DFT results

HSE06 on r2SCAN geometries run on amorphous In-Ga-Zn-O (In:Ga:Zn = 5:1:3), O atom (bonded to 2 In and 2 Zn; 2.52 Å from the defect) at an O vacancy (charge 0; the missing O was bonded to 2 In and 2 Zn; nearest metals In at 1.4 Å, Zn at 1.8 Å, Zn at 2.6 Å, In at 2.6 Å and Zn at 3.1 Å) (remark: such values missed their lab check; a learned potential made the glass; the sign means little, as η is near 1) finished: quadrupole coupling C_Q of ¹⁷O = 2.14 MHz
r2SCAN run on amorphous InGaZnO₄ generated with a cooling rate of 270 K/ps, O atom (bonded to 2 In and 1 Zn; 3.26 Å from the defect) at an O vacancy holding one H (charge +1; as H on metal; the missing O was bonded to 1 In and 3 Zn; nearest metals Zn at 1.9 Å, Zn at 1.9 Å, Zn at 2.3 Å, In at 2.4 Å and Ga at 3.6 Å) (remark: such values missed their lab check; a learned potential made the glass) finished: quadrupole coupling C_Q of ¹⁷O = 5.37 MHz, field-gradient asymmetry η = 0.68
HSE06 on r2SCAN geometries run on amorphous In-Ga-Zn oxide (In:Ga:Zn = 2:1:1), O atom (bonded to 1 In, 1 Ga and 2 Zn; 2.83 Å from the defect) at an O vacancy (charge 0; the missing O was bonded to 2 In and 2 Zn; nearest metals Zn at 1.6 Å, In at 1.9 Å, In at 2.2 Å, Zn at 2.4 Å and In at 3.5 Å) (remark: such values missed their lab check; a learned potential made the glass) finished: quadrupole coupling C_Q of ¹⁷O = 3.14 MHz
HSE06 on r2SCAN geometries run on amorphous In-Ga-Zn-O (In:Ga:Zn = 4:2:3), O atom (bonded to 2 In, 1 Ga and 1 Zn; 2.88 Å from the defect) at an O vacancy holding one H (charge +1; as H on metal; the missing O was bonded to 1 In, 1 Ga and 1 Zn; nearest metals Ga at 1.8 Å, In at 2.1 Å, Zn at 2.4 Å, In at 3.2 Å and Zn at 3.3 Å) (remark: such values missed their lab check; a learned potential made the glass) finished: quadrupole coupling C_Q of ¹⁷O = 2.64 MHz
HSE06 on r2SCAN geometries run on amorphous In-Ga-O with In:Ga = 3:1, O atom (bonded to 2 In and 1 Ga; 3.75 Å from the defect) at interstitial H (charge -1; as a hydroxyl; nearest metals In at 2.7 Å, In at 2.7 Å, In at 2.7 Å, Ga at 2.8 Å and In at 3.2 Å) (remark: such values missed their lab check; a learned potential made the glass; metals trap two of the electrons, and in HSE06 such forms are almost never as stable as charge +1; includes a lasting rearrangement of the glass) finished: quadrupole coupling C_Q of ¹⁷O = 3.30 MHz
LAK on r2SCAN geometries run on amorphous In-Ga-Zn oxide (In:Ga:Zn = 1:1:2), O atom (bonded to 1 In, 1 Ga and 1 Zn; 3.56 Å from the defect) at interstitial H (charge -1; as a hydroxyl; nearest metals In at 2.5 Å, In at 2.6 Å, Zn at 2.6 Å, Zn at 2.8 Å and In at 2.9 Å) (remark: such values missed their lab check; a learned potential made the glass; metals trap two of the electrons, and in HSE06 such forms are almost never as stable as charge +1) finished: quadrupole coupling C_Q of ¹⁷O = 4.42 MHz
r2SCAN run on amorphous In-Ga-Zn-O (In:Ga:Zn = 4:1:1), O atom (bonded to 3 In; 3.35 Å from the defect) at an O vacancy holding one H (charge -1; as H on metal; the missing O was bonded to 3 In and 1 Ga; nearest metals In at 1.6 Å, In at 1.7 Å, In at 2.5 Å, In at 3.3 Å and In at 3.4 Å) (remark: such values missed their lab check; a learned potential made the glass; it may ionize in a larger cell; metals trap two of the electrons, and in HSE06 such forms are almost never as stable as charge +1) finished: quadrupole coupling C_Q of ¹⁷O = 5.24 MHz, field-gradient asymmetry η = 0.26
LAK on r2SCAN geometries run on amorphous In-Ga-Zn-O (In:Ga:Zn = 10:1:1), O atom (bonded to 4 In; 3.79 Å from the defect) at an O vacancy holding two H (charge 0; as two H on metals; the missing O was bonded to 3 In; nearest metals In at 1.7 Å, In at 2.3 Å, In at 2.3 Å, In at 3.1 Å and In at 3.6 Å) (remark: such values missed their lab check; a learned potential made the glass) finished: quadrupole coupling C_Q of ¹⁷O = 1.86 MHz
HSE06 on r2SCAN geometries run on amorphous In-Ga-Zn-O (In:Ga:Zn = 3:1:2), O atom (bonded to 2 In, 1 Ga and 1 Zn at 1.85 to 2.37 Å), undefected host, quenched structure no. 5 (remark: such values missed their lab check; a learned potential made the glass) finished: quadrupole coupling C_Q of ¹⁷O = -3.55 MHz
HSE06 on r2SCAN geometries run on Ga₂O₃ (amorphous), O atom (bonded to 4 Ga; 2.65 Å from the defect) at interstitial H (charge -1; as H on metal; nearest metals Ga at 1.6 Å, Ga at 2.0 Å, Ga at 2.7 Å, Ga at 2.8 Å and Ga at 3.2 Å) (remark: such values missed their lab check; a learned potential made the glass; usually not the lowest form at this charge; the sign means little, as η is near 1) finished: quadrupole coupling C_Q of ¹⁷O = -2.99 MHz
r2SCAN run on amorphous In-Zn-O with In:Zn = 1:3, O atom (bonded to 1 In and 3 Zn; 3.78 Å from the defect) at interstitial H (charge +1; as a hydroxyl; nearest metals Zn at 2.5 Å, Zn at 2.5 Å, Zn at 2.6 Å, Zn at 2.6 Å and Zn at 2.6 Å) (remark: such values missed their lab check; a learned potential made the glass; includes a lasting rearrangement of the glass) finished: quadrupole coupling C_Q of ¹⁷O = -2.47 MHz, field-gradient asymmetry η = 0.72
r2SCAN run on amorphous Ga-Zn-O with Ga:Zn = 2:1, O atom (bonded to 2 Ga and 1 Zn; 3.26 Å from the defect) at an O vacancy holding one H (charge -1; as H on metal; the missing O was bonded to 2 Ga and 2 Zn; nearest metals Ga at 1.1 Å, Ga at 1.7 Å, Zn at 2.5 Å, Ga at 3.2 Å and Zn at 3.4 Å) (remark: such values missed their lab check; a learned potential made the glass; metals trap two of the electrons, and in HSE06 such forms are almost never as stable as charge +1; includes a lasting rearrangement of the glass) finished: quadrupole coupling C_Q of ¹⁷O = 6.11 MHz, field-gradient asymmetry η = 0.45